- (010)-oriented monoclinic Ba2SrSn2Sb4 surface [C2/m], 8.0 Å film: DFT-PBEsol surface energy 0.49 J/m^2
- (100)-oriented orthorhombic Ca2MgO3 surface [Immm], 9.7 Å film: HSE03 (remark: doubtful: it includes the strain energy of another functional's geometry) surface energy 1.67 J/m^2
- (001)-oriented monoclinic Au6AgIn3 surface [P21/m], 10.1 Å film: r2SCAN+SOC (remark: doubtful: it includes the strain energy of another functional's geometry) surface energy 0.70 J/m^2
- (100)-oriented monoclinic Co4Ni surface [C2/m], 7.1 Å film: MS-PBEl (remark: doubtful: it includes the strain energy of another functional's geometry) surface energy 2.56 J/m^2
- Rh5Ge2Si [Pbam], (100) surface, 5.4 Å film: HISS (remark: doubtful: it includes the strain energy of another functional's geometry) surface energy 1.96 J/m^2
- (010)-oriented monoclinic Sc6PtSe5 surface [C2/m], 11.5 Å film: PET-MAD-S 1.6 (machine-learned potential) surface energy 0.78 J/m^2
- (010)-oriented monoclinic Na3ErCl6 surface [P21/c], 7.3 Å film: CHGNet 0.3.0 (machine-learned potential) surface energy 0.17 J/m^2
- (110)-oriented orthorhombic SrCaHgAs2 surface [Cmc21], 12.7 Å film: HSE12s (remark: doubtful: it includes the strain energy of another functional's geometry) surface energy 0.86 J/m^2